Zr3Se2Te4 [P-3m1], As substituting for Se, 1 in 8 | r²SCAN+D3(BJ) | lattice constant a: 3.908 Å | lattice constant c: 19.41 Å | mean distance from the doped site to its 3 nearest neighbours: 2.668 Å | change in volume per atom: -1.550 %